Simulation summary

We ran r²SCAN+rVV10 on SiMe3(NHSiMe3) adsorbed on amorphous HfO2 with 6.7 F per nm² (adsorbed without dissociation, 0.84/nm²) (remark: one small patch, and a learned potential made the glass; the surface is metastable, as it has a lower form) and found that its d_min(N_ads-Hf_surf) is 2.42 Å, its largest change in silicon-nitrogen bond length on adsorption is 0.094 Å and its largest change in nitrogen-hydrogen bond length on adsorption is 0.016 Å.